At the MACE-MPA-0 (machine-learned potential) level, B2Si3GeP2 (C2) shows a shear modulus (Hill average) of 55.20 GPa, a Young's modulus (Hill average) of 142.5 GPa, a highest zone-centre vibration of the computed cell of 486.1 cm⁻¹, an energy of mixing from BSi2P and BGe2P in the I-42d structure of -4.217 meV/atom, a Poisson's ratio (Hill average) of 0.290 and a Vickers hardness (empirical estimate) of 8.336 GPa.
According to PBEsol, Ni₂ScSi₂ (I4/mmm) has a volume of 13.6 Å³/atom.
At the HSE06 level, MgCN2 (P63/mmc) shows a calculated band gap of 4.97 eV.
According to HSE06, RaLi₂GeSe₄ (I-42m) (-1.6% biaxial strain in the (001) plane) (remark: without LO-TO splitting) has a top optical phonon of 308 cm-1.
According to PBEsol, BaAuNaSe₂ (P2/c) has a volume of 29.0 Å³/atom.
At the LDA level, HP3-SiS₂ shows an energy of formation of -0.75 eV/atom. In the lab, SiS2 (Ibam) shows a formation enthalpy of -250.6 kJ/mol (298 K).
At the PBEsol level, CuZr₂Hf (P4/mmm) (+0.8% biaxial strain in the (001) plane) shows a lowest optical phonon at the zone centre (negative if imaginary) of 94.70 cm⁻¹.
At the PBEsol level, Pb₅S₄Se (R-3m) (remark: without LO-TO splitting) shows a top optical phonon of 230 cm-1.